perovskite GdScO3, +3% uniaxial strain along [100] by PET-OMat-S (machine-learned potential) -> E_strained − E_unstrained 7.745 meV per atom, uniaxial stress σ (positive in tension) 6.560 GPa
MgAl2ZrO6 (space group Pmma), Pmma order with 33% unlike pairs by rigid-ion Morse (force field) -> energy relative to the Imm2 ordering 6.828 meV per atom